| crystal | system | method | remark | binding energy Eb of the fluorine 1s level with respect to the vacuum level of the surface without adsorbates (calibrated to one measured line) [eV] |
|---|---|---|---|---|
| monoclinic HfO2 (-111) surface after fluorination (18.3 × 10¹⁴ F atoms/cm²) | surface F atom (bonded to Hf, and to Ta of the adsorbate; 0.1 Å above the adsorbate-free surface's top heavy atom) beside intact adsorbed TaCl5, θ = 0.76 nm⁻² | r2SCAN ΔSCF on r2SCAN+rVV10 geometries | its lab check passed, but had no case like this; the surface is metastable, as it has a lower form; partly dissociated, with a bond stretched by over 18%; a bond of the surface opens | 692.96 |